Calculated properties

| Formula | System | Theory | Remark | net Rh deposition per ALD cycle at 100 °C [atoms/nm²] |
|---|---|---|---|---|
| thermal ALD of Rh on Rh(111) from Rh(MeCp)(chd), then HI, then H2 | doses: 10 Pa for 2 s then 100 Pa for 10 s then 100 Pa for 10 s, with 5 s purges, chd: 1,3-cyclohexadiene | a mean-field microkinetic model on r2SCAN+rVV10//rev-vdW-DF2 (worse than guessing on published processes) | this model missed its lab check; the model has no sink for the precursor's carbon, so any that stays limits growth; the slab's lower magnetic state isn't used; no growth of Rh, with solid C favoured; that may be false, as this functional puts deposition too far uphill; not yet steady | 0.041 |